At the HSE12 level, ordered Cd$_{0.5}$Hg$_{0.5}$In$_4$Sb$_4$Se (Cm) (remark: doubtful: it includes the strain energy of another functional's geometry) shows a mixing enthalpy with respect to R3m CdIn$_4$Sb$_4$Se and R3m HgIn$_4$Sb$_4$Se of -0.819 meV atom⁻¹.